Computed values

Calculations on Ag2AtF·H2O (P21) with r2SCAN+rVV10 yield a minimum oxygen–hydrogen bond distance d_min of 0.99 Å, a minimum hydrogen–fluorine bond distance d_min of 1.55 Å, a minimum silver–oxygen bond distance d_min of 2.31 Å, a minimum silver–fluorine bond distance d_min of 2.33 Å and a minimum silver–astatine bond distance d_min of 2.85 Å.

With r2SCAN meta-GGA, we obtain for NiRhCu (P21/m) a dNN(Cu–Cu) of 2.51 Å, a minimum nickel–copper bond distance d_min of 2.54 Å and a minimum nickel–rhodium bond distance d_min of 2.54 Å.

With r2SCAN meta-GGA, we obtain for Fe2Co3Zn (Cmmm) a minimum iron–cobalt bond distance d_min of 2.42 Å and a minimum cobalt–zinc bond distance d_min of 2.47 Å.

Calculations on V2MoRh (P4/mmm) with r2SCAN meta-GGA yield a minimum vanadium–molybdenum bond distance d_min of 2.63 Å and a minimum vanadium–rhodium bond distance d_min of 2.63 Å.